Compound & Symmetry & Theory & Result \\
\hline
As$_2$MoRu$_2$Ti & P2$_1$/m & DFT (r2SCAN) & maximum local moment m$_{max}$ 0.56 Bohr magnetons; volume magnetization μ$_{0M}$ 0.06 T; absolute DOS spin polarization at E$_F$ 8 %; ferromagnetic stabilization energy relative to the lowest competing magnetic order 8 meV per magnetic atom \\
Ge$_2$S$_3$Th$_5$(110) slab & I4/mmm & DFT (PBE) & γ$_{surf}$ 0.77 J/m^2 \\
MnNaNi$_2$O$_6$ & C222$_1$ & r²SCAN+U & V/N 11.7 Å³/atom \\
Zn-ZIF with H at the 2-position and Br at the 4- and 5-positions of the linker & - & PBE-D3 & n 1.501; DC dielectric constant 2.56; largest pore cavity diameter d$_{LCD}$ 8.25 Å \\